DFT results

wurtzite GaN (P6_3mc, hexagonal), point defect W_i, charge +2, spin 1, about Cs symmetry, nucleus: Ga with 4 N at 1.93 to 2.00 Å, 4.54 Å from the atom with the most spin / PBEsol on HSE06 geometries (remark: the isotropic part lacks core polarization) / isotropic hyperfine parameter a(⁶⁹Ga) 59.5 MHz / Ga-69 dipolar hyperfine constant A_dip (A∥ = A_iso + 2A_dip) 3.15 MHz